## h-BN (P63/mmc)
hybrid DFT (HSE06) results
calculated VBM–CBM gap: 5.5 eV
experiment: band gap 6.0 eV (hexagonal)

## Ga2AlAs3 (P31m)
DFT (r2SCAN) results
lowest ω_opt(Γ) (< 0 if imaginary): 65.44 cm^-1
orientation-averaged phonon thermal conductivity at 300 K: 32.89 W/(m·K)
κ_L (⊥ c, 300 K): 33.39 W/(m·K)
lattice thermal conductivity κ_L along c at 300 K: 31.87 W/(m·K)
κ_l,avg (300 K, no isotope scattering): 33.43 W/(m·K)

## Zr3MnO (Pm-3m)
AM05 results
remark: without LO-TO splitting
highest optical phonon frequency at Γ: 553 cm^-1

## Hg5MgSe2Te4 (P3m1)
MACE-MPA-0 (machine-learned potential) results
formation energy: -0.3 eV atom⁻¹

## In2AlSb3 (P3m1)
HSE12 results
calculated VBM–CBM gap: 1.1 eV

## MgCdSnSeS2 (Cm)
DFT-LDA results
calculated VBM–CBM gap: 0.3 eV

## K3AgTe (P63/m)
revTPSS results
remark: doubtful
density of states within about 0.2 eV of the Fermi energy: 0.406 states/eV per atom

## Ba3ZnN2O (P4/mmm)
WC results
remark: doubtful: it includes the strain energy of another functional's geometry
formation energy: -1.1 eV atom⁻¹

## Ga2BP3 (P3m1), uniaxial [0001] strain of +1.2%
GW (G₀W₀@HSE06) results
calculated minimum direct band gap: 2.019 eV

## Ti3S2Se3Te (P3m1)
DFT-LDA results
cell volume per atom: 20 Å³/atom

## NbIr2Cu (P4/mmm)
DFT (r2SCAN) results
density of states within about 0.2 eV of the Fermi energy: 0.230 states/eV per atom
mean Fermi velocity ⟨v_F⟩: 5.485 10⁵ m/s

## Cu2CdGeS3Se (Cm)
DFT (PBEsol) results
lowest ω_opt(Γ) (< 0 if imaginary): 54.19 cm^-1